Simulation summary

We ran DFT (r2SCAN) on La3NiRh2InSn2 [Amm2] and found that its tin 5s occupation number per atom is 1.3, its Sn 5s-band center vs. EF (occupied states) is -7.54 eV, its tin 5p occupation number per atom is 2.8 and its Sn 5p-band center vs. EF (occupied states) is -2.64 eV.

When Pd₆NiTi₂ [Fmmm] is calculated with DFT (r2SCAN), the titanium 3d occupation number per atom is 2.7, the Ti 3d-band center vs. EF (occupied states) is -2.94 eV, the nickel 3d occupation number per atom is 8.9, the Ni 3d-band center vs. EF (occupied states) is -1.77 eV, the palladium 4d occupation number per atom is 9.3 and the Pd 4d-band center vs. EF (occupied states) is -3.36 eV.

We ran DFT (r2SCAN) on Sc₆SiTe₅ [C2/m] and found that its tellurium 5p occupation number per atom is 4.7 and its Te 5p-band center vs. EF (occupied states) is -4.12 eV.

We ran r2SCAN+rVV10 on NaCl-type barium sulfide and found that its barium 5p occupation number per atom is 6.0, its occupied Ba 5p band centre relative to the VBM is -11.52 eV, its sulfur 3p occupation number per atom is 5.5 and its occupied S 3p band centre relative to the VBM is -0.74 eV.

When In₃AgY [I4mm] is calculated with DFT (r2SCAN), the yttrium 4d occupation number per atom is 2.0, the Y 4d-band center vs. EF (occupied states) is -2.06 eV, the silver 4d occupation number per atom is 9.7, the Ag 4d-band center vs. EF (occupied states) is -5.75 eV, the indium 5s occupation number per atom is 1.1 and the In 5s-band center vs. EF (occupied states) is -6.16 eV.

When AlMo4S8 [R3m] is calculated with DFT (r2SCAN), the aluminum 3p occupation number per atom is 1.6, the molybdenum 4d occupation number per atom is 5.1, the occupied Mo 4d band centre relative to the VBM is -2.89 eV, the sulfur 3p occupation number per atom is 4.4 and the occupied S 3p band centre relative to the VBM is -3.73 eV.

When InIr₄La [F4̄3m] is calculated with DFT (r2SCAN), the indium 5s occupation number per atom is 1.1, the In 5s-band center vs. EF (occupied states) is -6.11 eV, the indium 5p occupation number per atom is 1.9 and the In 5p-band center vs. EF (occupied states) is -3.94 eV.

When EuCsI₂Cl [P4/mbm] is calculated with r2SCAN+rVV10, the cesium 5p occupation number per atom is 6.0, the occupied Cs 5p band centre relative to the VBM is -10.47 eV, the europium 5d occupation number per atom is 1.3, the europium 4f occupation number per atom is 7.0, the occupied Eu 4f band centre relative to the VBM is -0.13 eV and the iodine 5p occupation number per atom is 5.4.

We ran DFT (r2SCAN) on YPt4Al [Cmmm] and found that its yttrium 4d occupation number per atom is 1.9, its Y 4d-band center vs. EF (occupied states) is -3.20 eV, its platinum 5d occupation number per atom is 9.0, its Pt 5d-band center vs. EF (occupied states) is -3.50 eV, its aluminum 3p occupation number per atom is 2.2 and its Al 3p-band center vs. EF (occupied states) is -4.37 eV.

We ran DFT (r2SCAN) on ZnPd₃Ca₂As₄ [P4̄m2] and found that its palladium 4d occupation number per atom is 9.3, its Pd 4d-band center vs. EF (occupied states) is -3.56 eV, its zinc 3d occupation number per atom is 10, its Zn 3d-band center vs. EF (occupied states) is -7.82 eV, its arsenic 4s occupation number per atom is 1.7 and its As 4s-band center vs. EF (occupied states) is -11.40 eV.

We ran r2SCAN+rVV10 on C₂₀H₃₆Cl₂CuN₁₂O₈ [P1̄] and found that its nitrogen 2p occupation number per atom is 3.5, its occupied N 2p band centre relative to the VBM is -5.64 eV, its hydrogen 1s occupation number per atom is 0.6, its occupied H 1s band centre relative to the VBM is -6.34 eV, its chlorine 3p occupation number per atom is 1.4 and its occupied Cl 3p band centre relative to the VBM is -9.20 eV.

When TiSr₂Rb₄As₄ [Cc] is calculated with r2SCAN+rVV10, the arsenic 4p occupation number per atom is 4.6 and the occupied As 4p band centre relative to the VBM is -1.07 eV.